Co2AgAl3 (space group #123) by PBEsol+DMFT -> max. long-lived d moment (PM state) 0.213 Bohr magnetons, largest instantaneous d-shell moment m_inst 1.321 Bohr magnetons
Pt13Ni3 (space group Amm2) by PBEsol+DMFT -> max. long-lived d moment (PM state) 0.444 Bohr magnetons, largest instantaneous d-shell moment m_inst 1.039 Bohr magnetons
Cu3Au-type VPt3, Fe replacing Pt, 1 of 24 replaced by PBEsol+DMFT -> max. long-lived d moment (PM state) 2.116 Bohr magnetons, largest instantaneous d-shell moment m_inst 2.537 Bohr magnetons
NbRhSb (space group #216), (110) face, 4.3 Å thick by PBEsol+DMFT -> max. long-lived d moment (PM state) 0.421 Bohr magnetons, largest instantaneous d-shell moment m_inst 1.810 Bohr magnetons, ratio of the quasiparticle effective mass to the band mass 1.301
Y2Co2Ga (space group #127) by PBEsol+DMFT -> max. long-lived d moment (PM state) 0.383 Bohr magnetons, largest instantaneous d-shell moment m_inst 1.465 Bohr magnetons
WMo2VTe8 (space group #156), neutral Te vacancy (site 2 of 8), calculated in a cell of 36 atoms by PBEsol+DMFT -> max. long-lived d moment (PM state) 0.739 Bohr magnetons, largest instantaneous d-shell moment m_inst 1.976 Bohr magnetons
CoCr2Se4 (space group #12), (001) face, 16.3 Å thick by PBEsol+DMFT -> max. long-lived d moment (PM state) 3.535 Bohr magnetons, largest instantaneous d-shell moment m_inst 3.748 Bohr magnetons
Fe2Ni5 (space group C2/c), (100) surface, 10.9 Å film by PBEsol+DMFT -> max. long-lived d moment (PM state) 2.464 Bohr magnetons, largest instantaneous d-shell moment m_inst 2.712 Bohr magnetons
FeCo3Ni3 (space group #176), (0001) face, 10.0 Å thick by PBEsol+DMFT -> max. long-lived d moment (PM state) 2.660 Bohr magnetons, largest instantaneous d-shell moment m_inst 2.835 Bohr magnetons
FeAl (space group Pm-3m), Hg substituting for Al, 6.25% Hg by PBEsol+DMFT -> max. long-lived d moment (PM state) 0.935 Bohr magnetons, largest instantaneous d-shell moment m_inst 1.893 Bohr magnetons
MgFePO5 (space group #1), neutral Fe vacancy, calculated in a cell of 32 atoms by PBEsol+DMFT -> max. long-lived d moment (PM state) 3.860 Bohr magnetons, largest instantaneous d-shell moment m_inst 3.965 Bohr magnetons
Ni3In (space group #194), (0001) face, 10.4 Å thick by PBEsol+DMFT -> max. long-lived d moment (PM state) 0.329 Bohr magnetons, largest instantaneous d-shell moment m_inst 1.014 Bohr magnetons, ratio of the quasiparticle effective mass to the band mass 2.105
Co2ZnAl3 (space group #123), (110) face, 8.1 Å thick by PBEsol+DMFT -> max. long-lived d moment (PM state) 0.472 Bohr magnetons, largest instantaneous d-shell moment m_inst 1.402 Bohr magnetons, ratio of the quasiparticle effective mass to the band mass 1.685
KAgRuCl6 (space group P312) by PBEsol+DMFT -> max. long-lived d moment (PM state) 1.755 Bohr magnetons, largest instantaneous d-shell moment m_inst 2.128 Bohr magnetons
HfTiTe4 (space group Imma) by PBEsol+DMFT -> max. long-lived d moment (PM state) 0.107 Bohr magnetons, largest instantaneous d-shell moment m_inst 1.509 Bohr magnetons, ratio of the quasiparticle effective mass to the band mass 1.107
HfCo2P2 (space group #164), neutral Hf vacancy, calculated in a cell of 30 atoms by PBEsol+DMFT -> max. long-lived d moment (PM state) 0.133 Bohr magnetons, largest instantaneous d-shell moment m_inst 1.391 Bohr magnetons
stannite Cu2CdSnSe4 (space group I-42m), Cr substituting for Sn, 1 in 4 by PBEsol+DMFT -> max. long-lived d moment (PM state) 3.242 Bohr magnetons, largest instantaneous d-shell moment m_inst 3.521 Bohr magnetons
Ni5As2 (space group #72) by PBEsol+DMFT -> max. long-lived d moment (PM state) 0.074 Bohr magnetons, largest instantaneous d-shell moment m_inst 0.993 Bohr magnetons, ratio of the quasiparticle effective mass to the band mass 1.411
IrCo4 (space group #87), (110) face, 7.9 Å thick by PBEsol+DMFT -> max. long-lived d moment (PM state) 1.594 Bohr magnetons, largest instantaneous d-shell moment m_inst 1.893 Bohr magnetons, ratio of the quasiparticle effective mass to the band mass 3.508
TiFe3Al2 (space group #123), neutral Al vacancy, calculated in a cell of 24 atoms by PBEsol+DMFT -> max. long-lived d moment (PM state) 1.241 Bohr magnetons, largest instantaneous d-shell moment m_inst 2.041 Bohr magnetons
CsPdO6I (space group P312) by PBEsol+DMFT -> max. long-lived d moment (PM state) 0.000 Bohr magnetons, largest instantaneous d-shell moment m_inst 1.112 Bohr magnetons
LiRuO3 (space group R-3c) by PBEsol+DMFT -> max. long-lived d moment (PM state) 0.777 Bohr magnetons, largest instantaneous d-shell moment m_inst 1.842 Bohr magnetons, ratio of the quasiparticle effective mass to the band mass 1.779
FePd2O6, Pt replacing Pd in a sheet, 1 of 8 replaced by PBEsol+DMFT -> max. long-lived d moment (PM state) 4.123 Bohr magnetons, largest instantaneous d-shell moment m_inst 4.215 Bohr magnetons
Co2Cu5 (space group #71) by PBEsol+DMFT -> max. long-lived d moment (PM state) 1.105 Bohr magnetons, largest instantaneous d-shell moment m_inst 1.639 Bohr magnetons, ratio of the quasiparticle effective mass to the band mass 3.070